Compound, Symmetry, System, Theory, Remark, Result
HCl on the clean bixbyite In2O3(111) surface, -, "intact molecule, surface coverage 0.56 nm^-2", HSE06-D3//r2SCAN+rVV10, "not checked against measurements; at best metastable, as a reacted form is lower in r2SCAN+rVV10", adsorption energy E_ads (negative = exothermic) -0.37 eV
gas-phase reaction CH3C(CH2)NC(CH3)NCCH2 → CH3C(CH2)NCCH2 + CH2CNH, -, -, PBE0-D3(BJ), not checked against measurements, reaction enthalpy at 298 K 129.9 kJ/mol; reaction entropy ΔS at T = 298 K and p = 1 bar 168 J/(mol K)
wurtzite AlN with Gd on 33.3% of the cation sites, -, "stress-free, one quasi-random Al32Gd16N48 cell", r2SCAN+rVV10, -, c-axis longitudinal acoustic velocity with piezoelectric stiffening 6.94 km/s
substitutional N at the O site in amorphous InGaZnO4, -, "where the removed O had bonds to Ga (1.90 Å), Zn (2.13 Å) and In (2.18 and 2.25 Å)", HSE06 (relaxed in HSE06), "a learned potential made the glass; not checked against measurements, and a related check on crystals missed; one site in one model", reaction energy ΔE for V_O (charge 0) + ½N2 → filled site (charge -1) with E_F at the conduction band minimum (negative if favourable) 0.02 eV; reaction energy ΔE for V_O (charge +2) + ½N2 → filled site (charge -1) with E_F at the conduction band minimum (negative if favourable) -0.15 eV
alpha-quartz SiO2, P3221, "vacancy of O, charge +1, spin 1/2, about C1 symmetry, nucleus: O with 2 Si at 1.61 to 1.62 Å, 3.47 Å from the atom with the most spin", r2SCAN on HSE06 geometries, this charge is never the stable one, quadrupolar coupling constant χ of oxygen-17 -5.15 MHz; local spin population from Voronoi analysis 0.002 electrons
pristine W(110) compared to a-SiO2 with a surface OH density of 4.1 per nm², -, "initial uptake of TaCl5 after the inhibitor (dimethylamino)trimethylsilane (100 Pa; a full layer wherever it stays), p_precursor = 10 Pa", transition-state theory on rev-vdW-DF2//r2SCAN+rVV10 (no better than guessing on published processes), "this method missed its lab check on sticking probabilities; first steps on ideal surfaces, not a film's selectivity; one patch of a glass that a learned potential made; the slab has a lower form; this approach missed its lab check on selectivity; uptake on W(110) is rough", log10 of the uptake rate ratio of W(110) to SiO2 at 250 °C 12.5
bare RuAl(110) surface, -, "F atom (bonded to Ta, and to Al of the surface) of intact adsorbed TaF5, adsorption density 1.00 nm⁻²", r2SCAN+rVV10, -, F–Ta bond length 2.13 angstrom; fluorine–aluminum bond distance to the surface 1.84 angstrom; vertical offset Δz from the highest non-H atom of the pre-adsorption surface 1.9 angstrom
reaction Al(C2H5)2(EtCp)* → Al(C2H5)(EtCp)* + C2H5* on Al/Co-terminated CoAl(110), -, -, r2SCAN+rVV10//rev-vdW-DF2, the same calculation in rev-vdW-DF2 missed its lab check; the slab's lower magnetic state isn't used, "E_a from the adsorbed reactant 0.03 eV; transition-state level on the energy profile, with the gas-phase reactant as zero -3.58 eV"
gaseous InI, -, name: indium monoiodide, ωB97M-V without VV10//ωB97X-D3(BJ), not checked against measurements, "α_iso (static, electronic) 12.3 Å^3"
Ruddlesden-Popper phase Sr2TiO4, -, "(001) film clamped to the lattice of SrRuO3, space group I4/mmm, the ideal Ruddlesden-Popper cell's axes a ≤ b", PBEsol on r2SCAN+rVV10 geometries, not checked against measurements, mean Z*_aa(O) -2.92 e; mean oxygen dynamical effective charge along the b axis -2.92 e; average Born effective charge of O along the c axis -2.67 e
an adatom of Au on free-standing monolayer 1T-PtSe2, -, -, rev-vdW-DF2, depends on the cell's size; such values missed their lab check, E(0/−) - E_VBM 1.10 eV; E_CBM - E(0/−) 0.21 eV; charge-state transition energy E(0/-1) on the absolute vacuum scale -4.77 eV
the reactant complex of the gas-phase insertion TiF4 + SiCl2 → Ti(SiCl2F)F3, -, singlet, ωB97X-D3(BJ), -, length of the Ti–F bond that is cleaved in the reaction 2.15 angstrom; MBO of the Ti–F bond that breaks in the reaction 0.28; Ti-Si bond distance (bond that forms during the reaction) 3.29 angstrom; Mayer bond index of the Ti-Si bond that the reaction creates 0.03; Si-F bond distance (bond that forms during the reaction) 1.73 angstrom; Mayer bond index of the Si-F bond that the reaction creates 0.74
Ni2 Si1, Pnma, nickel-on-silicon-site plus silicon monovacancy pair, PBEsol + transition-state theory with r2SCAN vibrations, the same calculation in r2SCAN missed its lab check on diffusion in compounds, "log₁₀ of the defect's own diffusivity parallel to b (cm²/s, not multiplied by defect concentration) at 300 °C -12.8"
"BCl3 + SiH4 → BCl2SiH3 + HCl (silylation, gas phase)", -, -, r2SCAN-D4//ωB97X-D3(BJ), not checked against measurements, enthalpy of reaction at 298 K 93.4 kJ/mol
Al5 Mo1, R-3c, Mo excess of 0.2 at.%, RPBE + dilute-defect thermodynamics, the same calculation in r2SCAN missed its lab check on diffusion in compounds; a lower path may exist, "apparent activation energy for diffusion parallel to c by the Al interstitial mechanism at 300 °C, formation and migration energies combined 5.02 eV; apparent activation energy for diffusion parallel to c by the Mo interstitial mechanism at 300 °C, formation and migration energies combined 5.03 eV"
a-In-Ga-O (cation ratio In:Ga = 1:1), -, "In atom (bonded to 5 O and 1 H; to 6 O without the defect; 1.96 Å from the defect) at an O vacancy holding one H (charge +1; as H on metal; the missing O was bonded to 3 In and 1 Ga; nearest metals Ga at 1.9 Å, In at 2.2 Å, In at 2.5 Å, In at 2.8 Å and In at 3.2 Å)", LAK on r2SCAN geometries, "such values missed their lab check, which had only other elements; a learned potential made the glass", QCC C_Q for In-115 -285 MHz
molybdenite (MoS2), P6_3/mmc, Br atom occupying a S lattice site, HSE06, a charge may not be stable; this method missed its lab check, lower end of the stable charge-state range -1 e
wurtzite GaN with Sc on 8.33% of the cation sites, -, "(0001) film at 0% biaxial strain, one quasi-random Ga44Sc4N48 cell", PBEsol, not checked against measurements, c-axis longitudinal acoustic velocity with piezoelectric stiffening 7.66 km/s
surface step MoO2Br2* + Si* ⟶ MoO2Br* + SiBr* on tetragonal MoSi2(112) terminated by Si, -, -, harmonic transition-state theory on r2SCAN+rVV10//rev-vdW-DF2, the same calculation in rev-vdW-DF2 missed its lab check on barriers, "log10(k_f/s⁻¹) at 200 °C, per site at unit coverages 2.8; log10(k_f/s⁻¹) at 300 °C, per site at unit coverages 4.4; log10(k_f/s⁻¹) at 400 °C, per site at unit coverages 5.5"
m-phase Hf0.5Zr0.5O2 with P21/c symmetry, -, "film constrained in plane to the (001) net of the polar phase, biaxially strained by +3%, own lowest-energy orientation, alloy modeled by one Hf16Zr16O64 SQS", r2SCAN+rVV10, not checked against measurements, "⟨ε^S⟩, static relative permittivity 18.8; static permittivity normal to the film at fixed strain, with its long axis in the film's plane and its twofold axis in the film's plane 20.9; average high-frequency dielectric constant ε_∞ 4.71; minimum principal static dielectric constant (clamped, constant strain) 15.9; intermediate principal low-frequency dielectric constant at constant strain, ionic plus electronic 19.6; ε_max^S (static, largest principal value) 21.0"
monoclinic HfO2, P2_1/c, "Hg atom occupying a Hf lattice site, spin state with total moment 0 μB for defect charge 0 and 1 μB for defect charge -1", DD-r2SCAN, "a lower electronic state was found; the carrier changes its orbital on the way; one vibration describes it poorly; the host also self-traps holes; such barriers missed their lab check, and real ones can be far lower", "classical h⁺ capture barrier (CCD curve crossing, q_initial = -1) 0.00 eV"
surface reaction cyclo[CH2CH2CH2CH2CH2CH2](ads) → cyclo[CH2CH2CH2CH2CH2CH](ads) + H(ads) on Ru(10-11), -, -, rev-vdW-DF2, this method missed its lab check, "E_a from the adsorbed reactant 0.56 eV; transition-state level on the energy profile, with the gas-phase reactant as zero -0.17 eV"
N on O's site in amorphous In-Ga oxide (In:Ga = 2:1), -, "Fermi level at the conduction band minimum, against ½N2 and ½O2", DD-PBE0, "a learned potential made the glass; not checked against measurements, and a related check on crystals missed; a single hole may be bound too weakly", "formation energy standard deviation among defect sites, charge 0 0.16 eV"
gas-phase reaction In(triaz) → In + triaz, -, "triaz: 1,3-diisopropyltriazenido", PBE0-D3(BJ), -, "interatomic distance from indium to the nitrogen atom of the leaving ligand in the reactant 2.354 angstrom; total WMBO to the leaving ligand 0.95; Σq_Bader over the atoms of the leaving ligand, reactant state -0.66 e; ΔE_elec for dissociation into unrelaxed fragments 336 kJ/mol"